formula & symmetry & case & theory & remark & result \\
\hline
Al₂BN₂As & P3m1, no. 156 & at the lattice parameters of Al₂BN₂P & r²SCAN-L & - & N(E) within ~0.4 eV of EF 0.143 states/eV per atom \\
WNb₂ZrC₄ & C2/m, no. 12 & - & r2SCAN meta-GGA & - & N(E) within ~0.2 eV of EF 0.380 states/eV per atom \\
NbMoHf & P4/nmm, no. 129 & - & PBEsol+DMFT & - & maximum dynamically screened moment of a d shell in the paramagnetic state 0.133 μ_B; largest unscreened (instantaneous) d-shell local moment 1.734 μ_B; effective mass enhancement 1.077 \\
Cd₃Ir₄Fe & P4/mmm, no. 123 & - & r²SCAN+rVV10 & - & V/N 15.5 Å³/atom \\
CH₃F & P2₁/c, no. 14 & - & r²SCAN+D3(BJ) & doubtful & hole effective mass (harmonic mean over directions) 2.894 m_0 \\
NaAgBaSe₂ & Cmme, no. 67 & - & DFT (PBEsol) & - & formation energy from the elements -1.02 eV/atom \\
SiH₄ & I4̄3m, no. 217 & - & vdW-DF2 & - & V/N 13.8 Å³/atom \\
PbCd₂Se₂Te & P3m1, no. 156 & - & r2SCAN meta-GGA & - & density 5.868 g/cc; avg. NN distance rNN 2.766 Å; lattice constant a 4.399 Å; c 12.12 Å; Pb-site bond length averaged over the 4 nearest neighbours 3.091 Å \\
LuCl₃ & P6₃/m, no. 176 & - & HSEsol & - & theoretical VBM–CBM gap 5.08 eV \\
Ir₇Zr & Fm3̄m, no. 225 & - & DFT (PBEsol) & - & VRH Poisson's ratio 0.254; longitudinal sound velocity vl (polycrystalline) 5.445 km/s; S-wave velocity of the polycrystalline material 3.127 km/s; θD from the mean sound velocity 423.1 K \\
Mg₄BeSe₃Te₂ & Imm2, no. 44 & - & SevenNet-l3i5 (machine-learned potential) & - & G_VRH 17.82 GPa; Hill-averaged Young's modulus 46.70 GPa; VRH Poisson's ratio 0.310; longitudinal sound velocity vl (polycrystalline) 4.242 km/s; S-wave velocity of the polycrystalline material 2.226 km/s; θD from the mean sound velocity 245.2 K \\
Al₂Ni & Fm3̄m, no. 225 & at the lattice parameters of PdAl₂ & r2SCAN meta-GGA & - & theoretical VBM–CBM gap 0.00 eV \\
Sn₂Ni₂PdRh & P4mm, no. 99 & - & PET-OMat-S (machine-learned potential) & - & G_VRH 18.43 GPa; Hill-averaged Young's modulus 53.04 GPa; stiffness matrix element C11 163.6 GPa; stiffness matrix element C12 141.5 GPa; stiffness matrix element C13 119.5 GPa; stiffness matrix element C33 215.6 GPa \\
HfW2Si2C5 & R3m & - & optPBE-vdW & - & formation energy from the elements 0.18 eV/atom \\
SbCr2AlO6 & R3 & - & HSE06 hybrid DFT & - & bulk modulus K 203 GPa \\
S₂I & C2/m, no. 12 & - & r²SCAN+D3(BJ) & - & theoretical lowest direct band-gap energy E_dir 1.190 eV \\
Co₂NiTi & P4/mmm, no. 123 & at the lattice parameters of TiRhCo₂ & LAK & doubtful & magnetic moment 0.45 Bohr magnetons per atom \\
Ga₃Se₂S & P3m1, no. 156 & - & rev-vdW-DF2 & - & theoretical VBM–CBM gap 0.74 eV \\
Fe₂P₂O₇ & C2/m, no. 12 & - & HSE06 hybrid DFT & - & distance from oxygen to the closest atom in its first coordination shell 1.516 Å; longest O–X distance (X = first-shell neighbor) 1.558 Å \\
H₂MgF₄ & C2/m, no. 12 & - & PBEsol+D3 & doubtful: it includes the strain energy of another functional's geometry & formation energy from the elements -2.41 eV/atom \\
NbAl6 & C2/m & +0.8% uniaxial strain along [001] & r2SCAN meta-GGA & - & V/N 16.4 Å³/atom \\
Sr2PtCoSi2 & P-4m2 & - & optB88-vdW & doubtful: it relaxed to a cell whose proportions differ from the given one's by over 8% & V/N 22.7 Å³/atom \\
Cu₅Ag₄Co & P3m1, no. 156 & - & DFT (PBEsol) & - & magnetic moment 0.17 Bohr magnetons per atom \\
GaW₂C & P6₃/mmc, no. 194 & - & HSE06 hybrid DFT & without LO-TO splitting & highest phonon wavenumber at q = 0 (without LO–TO splitting) 654 cm⁻¹ \\